Calculated properties

| formula | symmetry | system | theory | mean density of states in a window of roughly ±0.2 eV centred on E_F [states/eV per atom] |
|---|---|---|---|---|
| BaSrPt2Ga2 | P-3m1, No. 164 | (11-20) face, 8.7 Å thick | optB88-vdW | 0.628 |